First-principles data

| crystal | case | theory | remark | distance from the projectile to its nearest atom (at 1.2 fs) [Å] | distance from the projectile to its nearest atom (at 7.1 fs) [Å] | distance from the projectile to its nearest atom (at 13 fs) [Å] | distance from the projectile to its nearest atom (at 19 fs) [Å] | distance from the projectile to its nearest atom (at 21.5 fs) [Å] | distance from the projectile to its nearest atom (at 25.5 fs) [Å] |
|---|---|---|---|---|---|---|---|---|---|
| Si(111) surface terminated by one H per top-layer Si, after replacement of 5.2 per nm² of the H by F | one impact of a neutral 25 eV Ar atom, normally incident, aimed 1.28 Å from F at height 1.6 Å and 1.25 Å from Si at depth 0.1 Å, substrate temperature 0 K, depths relative to the highest substrate atom, negative above it | r2SCAN molecular dynamics | one trajectory, not a mean | 3.24 | 2.65 | 2.12 | 1.78 | 1.76 | 1.90 |